## a-SiO₂/a-InGaZnO₄ stack (model 2), O vacancy with added 2 H (charge +4; 0.2 Å into the amorphous SiO2 from the interface; nearest its centre are H at 0.9 Å, O at 1.7 Å and O at 1.8 Å) in a stack
PBEsol on HSE06 geometries results
remark: atoms' shifts narrowly missed their lab check; one small model of the interface; atoms move off their sites; the passivant doesn't stay bonded at the defect
initial-state O 1s binding-energy shift caused by the defect (one atom 1.7 Å from the defect's centre): 1.83 eV
initial-state O 1s binding-energy shift caused by the defect (one atom 1.8 Å from the defect's centre): 2.27 eV
initial-state Si 2p binding-energy shift caused by the defect (one atom 2.6 Å from the defect's centre): 1.32 eV
initial-state O 1s binding-energy shift caused by the defect (one atom 2.6 Å from the defect's centre): 1.18 eV
initial-state O 1s binding-energy shift caused by the defect (one atom 2.9 Å from the defect's centre): 2.57 eV
initial-state In 3d binding-energy shift caused by the defect (one atom 3.0 Å from the defect's centre): 1.75 eV

## a-HfO₂ on monolayer WSe₂, interstitial H (charge -1; 1.2 Å into the amorphous HfO2 from the interface; nearest its centre are H at 0.0 Å, Hf at 1.9 Å and O at 2.6 Å) in a stack
PBEsol on HSE06+D3(BJ) geometries results
remark: atoms' shifts narrowly missed their lab check; one small model of the interface
initial-state O 1s binding-energy shift caused by the defect (one atom 4.1 Å from the defect's centre): -0.47 eV

## a-HfO₂ on a-InGaZnO₄, O vacancy (charge +2; 1.8 Å into the amorphous HfO2 from the interface; nearest its centre are O at 1.8 Å, Hf at 2.2 Å and O at 2.4 Å) in a stack
PBEsol on HSE06 geometries results
remark: atoms' shifts narrowly missed their lab check; one small model of the interface
initial-state O 1s binding-energy shift caused by the defect (one atom 1.8 Å from the defect's centre): 0.90 eV
initial-state Hf 4f binding-energy shift caused by the defect (one atom 2.2 Å from the defect's centre): 0.44 eV
initial-state O 1s binding-energy shift caused by the defect (one atom 2.4 Å from the defect's centre): 0.76 eV
initial-state Hf 4f binding-energy shift caused by the defect (one atom 2.4 Å from the defect's centre): 0.48 eV
initial-state O 1s binding-energy shift caused by the defect (one atom 2.5 Å from the defect's centre): 0.50 eV
initial-state Hf 4f binding-energy shift caused by the defect (one atom 2.5 Å from the defect's centre): 0.09 eV